ZnRhTe (space group F-43m), (110)-plane biaxial strain: -1.2% / r²SCAN / calculated density: 8.606 g/cm³ / average distance from each atom to its closest neighbor: 2.637 Å / shortest bond length from Rh to its first coordination sphere: 2.635 Å / longest Rh–X distance (X = first-shell neighbor): 2.660 Å / ε⊥ (normal to the (110) plane): 1.595 %
InB3AsSb3 (space group Amm2) / r²SCAN / calculated density: 5.849 g/cm³ / average distance from each atom to its closest neighbor: 2.260 Å / unit-cell parameter a: 3.850 Å / cell parameter along the b axis: 7.783 Å / c: 11.13 Å / average distance from the B site to its 4 nearest neighbors: 2.321 Å
TlTaO4 (space group P2/c) / r²SCAN / calculated density: 9.641 g/cm³ / average distance from each atom to its closest neighbor: 1.980 Å / unit-cell parameter a: 4.985 Å / cell parameter along the b axis: 5.925 Å / c: 5.244 Å / conventional unit-cell parameter β: 92.23 degrees
Ag5Pd5Sn2 (space group Pmm2), Pmm2 order with 17% unlike pairs / r²SCAN / calculated density: 10.68 g/cm³ / average distance from each atom to its closest neighbor: 2.787 Å / unit-cell parameter a: 4.124 Å / cell parameter along the b axis: 4.143 Å / c: 11.91 Å
Ga2AlP3 (space group C222) / r²SCAN / calculated density: 3.530 g/cm³ / average distance from each atom to its closest neighbor: 2.363 Å / unit-cell parameter a: 5.460 Å / cell parameter along the b axis: 16.38 Å / c: 5.456 Å / average distance from the P site to its 4 nearest neighbors: 2.364 Å
Sr2ScAgO6 (space group Fm-3m) / r²SCAN / calculated density: 5.451 g/cm³ / average distance from each atom to its closest neighbor: 2.148 Å / unit-cell parameter a: 8.024 Å / average distance from the Ag site to its 6 nearest neighbors: 1.966 Å
Li2ReSe3 (space group R-3c) / PBEsol / calculated density: 7.268 g/cm³ / average distance from each atom to its closest neighbor: 2.540 Å / unit-cell parameter a: 6.382 Å / c: 16.98 Å / average distance from the Se site to its 6 nearest neighbors: 2.557 Å
SFWO (space group Fm-3m), ferromagnetic (111) planes stacked antiferromagnetically / PBEsol / calculated density: 7.379 g/cm³ / average distance from each atom to its closest neighbor: 2.088 Å
GaAl2B2P5 (space group R3m) / r²SCAN / calculated density: 2.962 g/cm³ / average distance from each atom to its closest neighbor: 2.139 Å / unit-cell parameter a: 3.605 Å / c: 44.87 Å / P-site bond distance averaged over the first neighbor shell: 2.215 Å
IrGe2 (space group Fm-3m) / r²SCAN / calculated density: 10.80 g/cm³ / average distance from each atom to its closest neighbor: 2.564 Å / unit-cell parameter a: 5.921 Å / average distance from the Ge site to its 4 nearest neighbors: 2.564 Å
Cs2Rb2KCuBi2 (space group R-3m) / HSE06 / calculated density: 4.533 g/cm³ / average distance from each atom to its closest neighbor: 3.357 Å / unit-cell parameter a: 6.411 Å / c: 29.55 Å / Bi-site bond distance averaged over the first neighbor shell: 2.606 Å
Ba2Cu3Se2Te2 (space group I4/mmm) / r²SCAN / calculated density: 5.934 g/cm³ / average distance from each atom to its closest neighbor: 2.761 Å / unit-cell parameter a: 5.013 Å / c: 19.56 Å / average distance from the Cu site to its 4 nearest neighbors: 2.610 Å